Simulation summary

monoclinic BaBiO3 (C2/m, monoclinic) by PBEsol → density of states within about 0.2 eV of the Fermi energy 0.040 states/eV per atom
CdZnTe2 (R-3m) by r2SCAN → density of states within about 0.2 eV of the Fermi energy 0.390 states/eV per atom, mean carrier speed at the Fermi energy 5.157 10⁵ m/s
CoNiSi6Ti (P3m1, trigonal), -1% strain applied along the [11-20] axis by PBE → density of states within about 0.2 eV of the Fermi energy 0.267 states/eV per atom, energy relative to the unstrained structure 0.566 meV per atom, longitudinal stress in uniaxial tension (+) or compression (−) -1.385 GPa
cubic perovskite CaMoO3 (Pm-3m) by PBEsol+U (remark: doubtful) → density of states within about 0.2 eV of the Fermi energy 0.346 states/eV per atom